At the HSE level, pyrite-type SnO2 (space group Pa-3) shows a lattice constant a of 5.087 Å. According to HSE12s, ScPtAg (space group P4/nmm, #129) has an electronic density of states near the Fermi level (within about 0.4 eV) of 0.432 states/eV per atom. At the r²SCAN level, a (010) slab of MgMnBi<sub>2</sub>S<sub>4</sub>Br<sub>2</sub> (space group C2/m, #12) (7.8 Å slab) (remark: not the ground state) shows an electron affinity (EA) of 3.91 eV. According to sX-LDA, disilicon dinitride oxide (space group Cmc2<sub>1</sub>, #36) has a calculated largest gap near E<sub>F</sub> of 6.025 eV and a calculated ε(lowest unoccupied) − ε(highest occupied) of 6.025 eV. According to HISS+SOC, a sheet of BiSF (space group Pnma) (3 layers) has a VBM depth below vacuum of 6.88 eV. According to MACE-MPA-0 (machine-learned potential), a (100) slab of ordered Hf<sub>0.5</sub>Ti<sub>0.5</sub>NbO<sub>4</sub> (space group Cmm2, #35) (10.1 Å slab) has an E<sub>surf</sub> of 0.62 J/m2. According to LDA, Ga substituting for B (Ga<sub>B</sub>) (6-fold site) in Ta<sub>7</sub>Ru<sub>6</sub>B<sub>8</sub> (space group P6/m, #175) (1 of 16 replaced) has an electronic density of states near the Fermi level (within about 0.4 eV) of 0.426 states/eV per atom. According to HISS+SOC, a (100) slab of MgAuZn<sub>2</sub> (space group I4/mmm, #139) (10.1 Å slab) has a calculated bandgap energy of 0.00 eV. At the HSE level, strontium gallate (space group Fd-3m, #227) shows a G<sub>H</sub> of 30.94 GPa, an aggregate Young's modulus Y (VRH) of 87.05 GPa, a C<sub>11</sub> of 166.8 GPa, a C<sub>12</sub> of 149.5 GPa, a C<sub>44</sub> of 67.19 GPa and a Poisson's ratio (Voigt–Reuss–Hill average) of 0.406. According to GGA-PBEsol, a neutral La antisite on the Cu site (La<sub>Cu</sub>) in LaY<sub>2</sub>Cu<sub>2</sub>Al<sub>7</sub> (space group C2/m, #12) (supercell of 36 atoms) has an electronic density of states near the Fermi level (within about 0.4 eV) of 0.440 states/eV per atom. According to GGA-PBEsol, a (001) slab of Rh<sub>5</sub>CuAl<sub>6</sub> (space group Immm, #71) (6.4 Å slab) has an E<sub>surf</sub> of 1.82 J/m2. According to r²SCAN, Co substituting for Ni (Co<sub>Ni</sub>) (site 2 of 3) in Ni<sub>6</sub>Sb (space group P4/mmm, #123) (1 of 24 replaced) has a substitution energy of -0.09 eV.